wurtzite gallium mononitride [P6_3mc], Mn–P defect pair (Mn_Ga–P_N), charge 0, spin 2, about C3v symmetry, nucleus: Ga with 4 N at 1.92 to 1.96 Å, 3.25 Å from the atom with the most spin, mean of 6 alike | HSE06 (remark: the isotropic part lacks core polarization) | ⁶⁹Ga principal hyperfine coupling constant (smallest in magnitude) 15.1 MHz | ⁶⁹Ga A-tensor eigenvalue of intermediate magnitude 15.9 MHz | largest-magnitude principal value of the ⁶⁹Ga hyperfine tensor 18.6 MHz